Calculated properties

According to r2SCAN ΔSCF on r2SCAN+rVV10 geometries, a surface O atom (bonded to H and Ga, and to Ga of the adsorbate; 0.3 Å below the adsorbate-free surface's top heavy atom; one of 2 alike) beside the adsorbed product of the step O-GaMe2* → O-Ga(CH2)* + CH4 (earlier: GaMe3 binds at O-H and loses Me as CH4) on hydroxylated β-Ga2O3(010), with 5.8 terminal OH and 5.8 bridging OH per nm² (coverage 0.73 per nm²) (remark: its lab check passed, but had no case like this; the product may have lower forms) has a BE(O 1s) relative to E$_{vac}$ of the surface prior to adsorption (single-line experimental calibration) of 537.71 eV, a XPS chemical shift of O 1s from the substrate component of 1.97 eV, an O 1s initial-state shift vs. the substrate line of 1.10 eV and a final-state contribution to the O 1s core-level shift relative to the substrate peak of 0.87 eV. At the RPBE//rev-vdW-DF2 level, the dissociation of adsorbed CHCHCHCHCCH into adsorbed CHCCHCHCHC and H on Cu(111) shows a reaction barrier measured from the adsorbed reactant of 0.34 eV. At the RPBE//rev-vdW-DF2 level, SiHCl$_{3}$* → SiHCl$_{2}$* + Cl* on NiSi$_{2}$(111), Si-terminated, 5.2 CH$_{2}$CHCH$_{2}$ nm⁻² precoverage (A = 1.15 nm²) (remark: the surface itself rearranges; the layer has a lower arrangement that the search missed; the search may have missed a lower arrangement of the layer; the barrier may be too low, as DFT didn't follow the whole path; the reactant is unbound in this method, so this means little) shows a reaction barrier measured from the adsorbed reactant of 2.98 eV. At the one-shot HSE06 on r2SCAN+rVV10 orbitals and geometries level, a free-standing (-101) film of 8 cation layers cut from monoclinic (P21/c) Hf0.5Zr0.5O2 (Hf and Zr in alternate planes, with 5 H2O taken up on each face per 35 Å² cell) (remark: not checked against measurements; some molecules are loosely bound and turn easily; sensitive to the arrangement of H; the k-mesh can miss a band edge) shows an EA (bulk band edge, mean of both faces) of 1.28 eV. According to rev-vdW-DF2 on r2SCAN+rVV10 geometries, one O atom on free-standing monolayer h-BN with a four-atom hole (one N and its three neighbours) (remark: r2SCAN+rVV10 missed the one such barrier measured; bonds of the sheet break open; only between two bound sites, not for getting free; leaving the opening costs more; partly strain, at r2SCAN+rVV10's lattice constant; this method shows no barrier at that structure) has a penetration barrier relative to the lowest-energy binding site of -0.04 eV. According to PBEsol on HSE06 geometries, the C$_{\mathrm{O}}$–C$_{\mathrm{O}}$ complex in alpha-Al$_{2}$O$_{3}$ (charge 0, spin 1, about C1 symmetry, nucleus: Al with 5 O at 1.86 to 2.01 Å and 1 C at 1.98 Å, 1.98 Å from the atom with the most spin, mean of 2 alike) (remark: the isotropic part lacks core polarization) has an isotropic hyperfine parameter a for ²⁷Al of 79.2 MHz and a ²⁷Al dipolar hyperfine coupling b (A$_{∥}$ = a$_{iso}$ + 2b) of 5.81 MHz. According to optB88-vdW//rev-vdW-DF2, the reaction HCHO* → HCO* + H* on Ir(111) precovered with 1.9 hfac per nm² (1.61 nm² cell, hfac: hexafluoroacetylacetonate) (remark: not checked against measurements) has a reaction energy with each species adsorbed separately of -0.54 eV. According to PW6B95-D3(BJ) on a saddle from the learned potential OrbMol-v2, the vapor-phase ligand metathesis of PtF$_{6}$ with In(CH$_{3}$)$_{3}$ giving Pt(CH$_{3}$)F$_{5}$ and In(CH$_{3}$)$_{2}$F (remark: not checked against measurements; DFT didn't confirm this saddle; strong spin-orbit coupling is left out) has an E(TS1) − E(separated reactants), triplet path, step 1 of 2 of -316.0 kJ/mol. At the RPBE on r2SCAN geometries level, diffusion of interstitial rhodium in trigonal Ta$_{2}$C [#164] (remark: not checked against measurements) shows a migration energy in the (001) plane of 3.30 eV, an upper bound on the migration barrier for three-dimensional diffusion of 3.66 eV and a highest saddle-point energy along the Rh diffusion path relative to bulk Rh of 8.23 eV. At the PBEsol (partly with r2SCAN force constants) + T-matrix and Boltzmann transport level, Y$_{\mathrm{In}}$ in bixbyite In$_{2}$O$_{3}$ [#206] (In site with C2 symmetry, charge state +2, free-carrier scattering neglected, defect concentration 1 × 10²⁰ cm⁻³) (remark: the same calculation in r2SCAN missed its lab check on dopants that give free carriers; the defect's scattering is probably a little low) shows a lattice thermal conductivity at room temperature with a boundary scattering length of 20 nm of 3.20 W/mK, a lattice thermal conductivity at room temperature with a boundary scattering length of 100 nm of 5.12 W/mK and a lattice thermal conductivity at room temperature with a boundary scattering length of 1000 nm of 8.46 W/mK. At the DD-PBE0 on HSE06 geometries level, Ru$_{\mathrm{Zr}}$ in monoclinic ZrO$_{2}$ [#14] (charge 0, spin 1, about C1 symmetry, nucleus: Ru with 6 O at 1.89 to 2.17 Å, part of the defect and with the most spin) (remark: not checked against measurements) shows an e²Qq/h for ¹⁰¹Ru of 180 MHz. According to PBEsol on rescaled r2SCAN geometries, Br bound to the Ru vacancy in tetragonal Ru$_{2}$Al$_{3}$ [#139] (remark: not checked against measurements; the small cell strains the interstitial, raising its energy) has a log10 of the vacancy concentration per host atom required to trap 50% of the Br at 100 °C of -61.6, a log10 of the vacancy concentration per host atom required to trap 50% of the Br at 400 °C of -34.4 and a log10 of the vacancy concentration per host atom required to trap 50% of the Br at 800 °C of -21.8. According to r2SCAN, GaAs (F-43m) at a substitutional Cl doping level of 6.9×10²⁰ cm⁻³ (As-site dopant fraction x = 3.12%) (neutral dopants in a periodic supercell, undoped r2SCAN lattice parameters, C$_{2v}$ site symmetry, without SOC) (remark: not checked against measurements) has an rms electron–impurity matrix element times supercell volume at momentum transfer 0.96 Å⁻¹, 0.42 eV from the band edge of 43 eV Å³. At the LC-ωPBE-D3(BJ)/SMD//B3LYP-D4 level, Si–Si oxidation by ClO⁻(aq) in silicon modeled as the SiH(SiH$_{3}$)(OH)-SiH$_{3}$ cluster (microsolvated by 3 additional waters, 1 mol/L etchant, concerted oxidation) (remark: this method missed its lab check) shows a Gibbs free energy of association of the separated reactants into the reactant complex at 25 °C of 15.3 kJ/mol, a Gibbs energy of the transition state relative to the separated reactants (2 Si-O bonds form, Si-Si breaks and O-Cl breaks, 25 °C) of 45.3 kJ/mol and a ΔG(separated reactants → product complex) at 25 °C of -476.2 kJ/mol. According to r2SCAN+rVV10 + harmonic transition-state theory on rescaled rev-vdW-DF2 geometries and vibrations, inward diffusion of F at the Si-terminated IrSi(011) surface (axes b < a < c, 1.3 F atoms/nm², from its most stable site up to 2.15 Å deep to that 2.15 to 4.3 Å deep) (remark: not checked against measurements; a host atom moved far off its site; a whole plane shifted sideways, so it may depend on the slab's size) has a base-10 logarithm of the rate constant in s⁻¹ at 200 °C of 1.1, a base-10 logarithm of the rate constant in s⁻¹ at 300 °C of 3.1 and a base-10 logarithm of the rate constant in s⁻¹ at 400 °C of 4.5. At the optB88-vdW//rev-vdW-DF2 level, (CH$_{3}$)$_{3}$CNH$_{2}$(a) → CH$_{3}$C(CH$_{2}$)(CH$_{3}$)NH$_{2}$(a) + H(a) on the Mo(110) surface with a preadsorbed oxygen density of 10.7 atoms/nm² (A = 1.12 nm²) (remark: the same calculation in rev-vdW-DF2 missed its lab check on clean surfaces' barriers; the layer has a lower arrangement that the search missed; the layer rearranges into a higher form than its reference, and a lower one may exist; any barrier to entering the layer is left out) shows a saddle-point energy with respect to the gaseous reactant of -0.41 eV. At the r2SCAN+rVV10 level, rs-AlN with 8.33 cation% Be and 8.33 cation% Zr (zero external stress, random alloy modelled by one Al$_{40}$Be$_{4}$Zr$_{4}$N$_{48}$ SQS) shows an ECN of Al of 5.9, an average bond length of Al of 2.029 Å, an ECN of Zr of 5.8, an average bond length of Zr of 2.139 Å, an ECN of Be of 3.2 and an average bond length of Be of 1.780 Å. According to HSE06-D3//r2SCAN+rVV10, Ti(OiPr)4 adsorbed on fluorinated bixbyite Y2O3(111), with 3.1 bridging F per nm² (molecularly adsorbed at 0.52 per nm²) (remark: not checked against measurements) has an E$_{slab}$+ads − E$_{slab}$ − E$_{ads}$,free of -3.52 eV. According to r2SCAN, an In atom (bonded to 6 O; 3.27 Å from the defect) at interstitial H (charge -1; as H on metal; nearest metals Zn at 1.6 Å, Zn at 1.8 Å, Ga at 2.5 Å, Zn at 3.1 Å and In at 3.2 Å) in amorphous indium gallium zinc oxide with an atomic ratio of In:Ga:Zn = 1:3:6 (remark: not checked against measurements; a learned potential made the glass; usually not the lowest form at this charge; without the cell's charged background, about 0.2 eV higher per unit of positive charge; with the core hole its sign may differ) has an initial-state indium 1s core-electron binding energy minus its mean value in the film without defects of 0.02 eV and an initial-state indium 1s core-electron binding energy minus that of the same atom without the defect of 0.01 eV. At the PBE0-D3(BJ)/SMD//B3LYP-D4 level, H2O attack on the Si–Si bond of the silicon model cluster SiH$_{3}$–SiH$_{3}$ in aqueous solution (microsolvated by 2 additional waters, in pure water, direct adduct-free channel) (remark: this method missed its lab check) shows a Gibbs free energy of association of the separated reactants into the reactant complex at 25 °C of 21.3 kJ/mol, a TS Gibbs energy relative to the separated reactants at 25 °C (Si-O formation, Si-Si rupture, H transfer) of 141.5 kJ/mol and a ΔG(separated reactants → product complex) at 25 °C of -38.3 kJ/mol. According to PBEsol, the band of the antisymmetric Si-N stretch of N bonded to Hf and two Si (one mode per cell) at the reacting site before the step N-H* + N-Hf(NH2)3* → (N)2Hf(NH2)2* + NH3 (earlier: HfCl4 binds at N-H and loses Cl as HCl, then NH3 replaces the grafted group's Cl with NH2, releasing HCl (three times)) on β-Si3N4(0001) with 6.0 NH2 and 6.0 NH per nm² (1.5 nm² cell) (remark: not checked against measurements) has an infrared band strength per cell for out-of-plane polarisation of 50 km/mol. According to LAK ΔSCF on r2SCAN geometries, an O atom (bonded to 4 Hf at 2.10 to 2.33 Å; 2.4 Å from the defect's centre; 4.1 Å into the monoclinic HfO2(010) from the electrode's outer plane) at H on O's site (1.8 Å into the monoclinic HfO2(010) from the electrode's outer plane) in a stack of m-HfO$_{2}$(010) sandwiched by Mo(110) electrodes (remark: atoms' shifts narrowly missed their lab check; one small model of the interface; atoms move off their sites; the oxide's binding energies are probably too high) has an O 1s BE (vs. E$_{F}$, calibrated to one measured line) of 531.10 eV. According to DD-r2SCAN, Ga on As's site in zinc-blende GaAs [F-43m] (net spin 1 μB at charge -1 and 0 μB at charge -2) has a (−1/−2) double acceptor level above the valence band of 0.75 eV and a (−1/−2) double acceptor level below the conduction band of 0.60 eV. According to PBEsol, random substitution of aluminum by phosphorus in cubic Al$_{3}$Sc [#221] (concentration 16% on the aluminum sublattice, 12.0 per 100 sites overall) has a D$_{calc}$ of 3.18 g/cm^3 and a volumetric strain with respect to the ideal crystal with an equal number of sites (error bar of at least 0.5 percentage points) of -1.5 %.